Task: estimate the r2SCAN result for monoclinic ordered Na0.5Li0.5Te0.5S1.5 [P21/m, no. 11].
Answer: electron density of states mass 0.46 m_e, effective density of conduction states at 300 K 7.9e+18 per cm³, distance to the next conduction band 0.41 eV, hole mass 1.2 m_e, hole density of states mass 4.0 m_e and effective density of valence states at 300 K 2e+20 per cm³

Task: estimate the r2SCAN result for tetragonal GdYS2F2 [P4mm, no. 99].
Answer: electron density of states mass 0.48 m_e, effective density of conduction states at 300 K 8.5e+18 per cm³, distance to the next conduction band of its spin 0.98 eV, hole mass 0.73 m_e, hole density of states mass 1.9 m_e and effective density of valence states at 300 K 6.7e+19 per cm³

Task: estimate the r2SCAN+rVV10 result for trigonal Rb2CuIrCl6 [P-3m1, no. 164].
Answer: electron density of states mass 2.9 m_e, effective density of conduction states at 300 K 1.2e+20 per cm³, distance to the next conduction band 0.41 eV, hole mass 20 m_e, hole density of states mass 28 m_e and effective density of valence states at 300 K 3.8e+21 per cm³

Task: estimate the r2SCAN+U result for rhombohedral Bi2ZnFeO6 [R3, no. 146].
Answer: electron density of states mass 4.8 m_e, effective density of conduction states at 300 K 2.7e+20 per cm³, distance to the next conduction band of its spin 2.11 eV, hole mass 3.2 m_e, hole density of states mass 4.6 m_e and effective density of valence states at 300 K 2.5e+20 per cm³